First-principles data

At the HSE12s level, Zr2Sn [P4/nmm, No. 129] (in the unit cell of Zr2Ge) shows a calculated band gap of 0.00 eV. At the evGW0@PBEsol level, Ba3SSe2 [P-3m1, No. 164] (biaxial ε_∥ = +1%, (11-20) plane) shows a calculated band gap of 3.49 eV. According to HSE06, Sc2GeS4 [C2/m, No. 12] has a calculated band gap of 1.20 eV. According to BEEF-vdW, MnCu2 [P21/m] has a calculated band gap of 0.00 eV. According to DD-RSH-CAM, C14N2H6TeSe [P1, No. 1] has a calculated band gap of 2.67 eV. At the PBEsol level, Pd2AgCu2In [P3m1, No. 156] (in the unit cell of Ni2AgCu2In) shows a calculated band gap of 0.00 eV. According to TASK, Ba4AsI5 [Immm, No. 71] has a calculated band gap of 2.72 eV. At the r²SCAN level, YGaN2 [C2/m, No. 12] shows a calculated band gap of 2.02 eV. At the HSEsol level, LuVPO [Pmma, No. 51] (+2% (100) biaxial strain, out-of-plane dimension fixed) shows a calculated band gap of 1.06 eV. According to rev-vdW-DF2, Sn2PtS3Se3 [P3m1] (+0.5% uniaxial strain along [1-100]) has a calculated band gap of 0.00 eV. At the PBEsol+DMFT level, Ag2VCl5Br [I4mm, No. 107] shows a calculated band gap of 0.00 eV. At the HSE12 level, Sr2ZnPBi [Cmc21] (at 4 GPa) shows a calculated band gap of 0.63 eV. According to optB88-vdW, Mn2Ni4SiGe [P4/mmm, No. 123] has a calculated band gap of 0.00 eV. According to HSE06, Ta4RhNi [I422, No. 97] has a calculated band gap of 0.00 eV. At the WC level, Fe3Ge [Pm-3m] (+1% uniaxial strain along [001]) shows a calculated band gap of 0.00 eV. According to MS-B86bl, Al4Bi3Sb [I4mm] (remark: doubtful: it relaxed to a cell whose proportions differ from the given one's by over 8%) has a calculated band gap of 0.00 eV. According to optB88-vdW, Sc4SiPS2 [F222] has a calculated band gap of 0.00 eV. At the r²SCAN level, Sn2Ge3Se2Te3 [R-3m] shows a calculated band gap of 0.00 eV. According to HSE06, Ga3BN3P [Cm, No. 8] (at a pressure of 3 GPa) (remark: doubtful) has a calculated band gap of 0.53 eV. According to MVS, HfZr3STe7 [P3m1, No. 156] (biaxial ε_∥ = -1.6%, (0001) plane) has a calculated band gap of 0.00 eV. According to HSE06, Cd2Be3S3Se2 [Imm2] has a calculated band gap of 2.78 eV. According to PBEsol, Ag2CdGeSe3Te [Cm, No. 8] (under uniaxial strain of +0.5% in the [100] direction) has a calculated band gap of 0.00 eV. According to PBEsol+DMFT, TaNb2Cr2N5 [Imm2, No. 44] (at a pressure of 10 GPa) has a calculated band gap of 0.00 eV. At the rMS-RPBEl level, WAu4 [I4/mmm, No. 139] shows a calculated band gap of 0.00 eV.